Computed values

Formula; Symmetry; Case; Theory; Remark; Result; measured
CaNi4Si2; P42/mnm; -; MACE-MPA-0 (machine-learned potential); -; formation enthalpy -0.53 eV atom⁻¹; -
Cu2AgSbTe4; I-42m; As_Te center, sublattice concentration 1/20; PBEsol; -; substitution energy E_sub 0.44 eV; -
zincblende aluminium phosphide; -; -; PBEsol; -; "a 5.471 Å; density ρ 2.351 g/cm^3; average distance from each atom to its closest neighbor 2.369 Å; average bond length from P to its 4 closest atoms 2.369 Å"; a = 5.451 Å (cubic), density = 2.4 g/cm³ (cubic, 300 K)
InGeS3; P-31m; -; SevenNet-l3i5+D3(BJ) (machine-learned potential); -; formation enthalpy -0.54 eV atom⁻¹; -
Sn2Ge4Te3S3; Pm; -; r2SCAN; doubtful: it includes the strain energy of another functional's geometry; formation enthalpy -0.16 eV atom⁻¹; -
Mg4PdAu2; R-3m; (0001) surface, 7.3 Å film; SOGGA; -; surface formation energy 0.92 J/m^2; -
Mn2VSi; F-43m; -; PBEsol; doubtful; net magnetic moment μ 0.22 μ_B/atom; -
AlWO4; Cmmm; -; r2SCAN; -; "a 6.334 Å; lattice constant b 6.638 Å; cell parameter along the c axis 2.825 Å; density ρ 7.685 g/cm^3; average distance from each atom to its closest neighbor 1.896 Å; shortest interatomic distance 1.894 Å"; AlWO4 (C2/m): density = 7.69 g/cm³ (single crystal)
IrCa4O6; R-3c; Ba_Ca center (6-fold site), sublattice concentration 1/16; PBEsol; -; "M_tot per cell 4 μB; highest spin magnetic moment among all atomic sites 0.439 μB"; -
(110) ZnAuCa4 surface; P4/mmm; 10.3 Å thick film; r2SCAN+D3(BJ)-ATM; -; surface formation energy 0.71 J/m^2; -
(11-20) TiKS2 surface; R3m; 7.1 Å thick film; HSE06; -; theoretical energy band gap 0.99 eV; -
(100) Zn2BaAsSb surface; P4/nmm; 4.8 Å thick film; PBEsol; -; theoretical energy band gap 0.00 eV; -
alpha-V2O5; Pmmn; Mg substituting for V, 1 in 8; TM; doubtful: the cell's symmetry or starting geometry may have kept it from a lower structure; "M_tot per cell 1 μB; highest spin magnetic moment among all atomic sites 1.240 μB"; -
W3GeSi5; I4mm; -; HSE06; doubtful: it includes the strain energy of another functional's geometry; formation enthalpy -0.29 eV atom⁻¹; -
Pt3Tm; Pm-3m; -; PBEsol+SOC; -; "DOS near EF (about ±0.2 eV) 2.847 states/eV per atom; highest spin magnetic moment among all atomic sites 1.484 μB; largest single-atom μ_orb (magnitude) 2.673 μB"; -
ZrH2S2; C2/m; -; DSH; -; theoretical energy band gap 2.48 eV; -
(0001) Pt6Y2P surface; R-3m; 5.7 Å thick film; PET-OMAD-S (machine-learned potential); -; surface formation energy 1.07 J/m^2; -
Pb3HgTe4; Pm-3m; -; PET-OMat-S (machine-learned potential); -; compression modulus 38 GPa; -
(100) CoIr3 surface; Imm2; 5.4 Å thick film; HSE12s; doubtful: it includes the strain energy of another functional's geometry; surface formation energy 3.05 J/m^2; -
WNb2S4Se2; -; P_Se center in a sheet, sublattice concentration 1/8; HSE06; -; DOS near EF (about ±0.4 eV) 0.346 states/eV per atom; -
Ti2GaN; P63/mmc; Ge substituting for Ga, 1 in 8; LDA; doubtful: it includes the strain energy of another functional's geometry; substitution energy E_sub -0.14 eV; -
V3BaO8; P21/m; -; PBEsol+DMFT; -; "max. long-lived d moment (PM state) 0.920 μB; maximum equal-time d-shell moment 1.594 μB"; -
BiTaO4; P-1; Cd substituting for Bi (site 1 of 2), 1 in 4; WC; doubtful: the moment doesn't fit the electron count, so bands are partly filled on this k-mesh; "M_tot per cell 0.876 μB; highest spin magnetic moment among all atomic sites 0.161 μB"; -
(010) Ga3InN2Sb2 surface; Cm; 9.5 Å thick film; r2SCAN; -; surface formation energy 0.28 J/m^2; -
AlTi3N2 MAX phase; -; neutral V_Ti center (6-fold site), supercell size: 48 atoms; r2SCAN+rVV10; -; DOS near EF (about ±0.4 eV) 0.431 states/eV per atom; -
SrSc2In3; P4/mmm; neutral Sc-on-Sr antisite, 24-atom cell; OFR2; -; DOS near EF (about ±0.4 eV) 0.748 states/eV per atom; -
(0001) Ni3PtCo3 surface; P63/m; 4.1 Å thick film; r2SCAN; -; net magnetic moment μ 1.24 μ_B/atom; -
BeZn2SeTe2; P3m1; -; r2SCAN; -; electron band mass 0.16 m_e; -
Pt3PdNi4; P4mm; (110) surface, 5.7 Å film; HSE06; doubtful: the cells may be in different spin or electronic states, so their differences needn't come from the stated change; net magnetic moment μ 0.75 μ_B/atom; -
zirconium monofluoride; P42/mmc; -; PBEsol; -; theoretical energy band gap 0.00 eV; -
AlY6Sb2; P-62m; -; r2SCAN; -; DOS near EF (about ±0.2 eV) 1.272 states/eV per atom; -
Sn2VS6; R-3; free-standing 2D crystal, number of layers: 1; rVV10; doubtful: the cells may differ in a second way, such as a distortion that only some of them made, so their differences needn't come from the stated change; energy of cleavage 0.40 J/m^2; -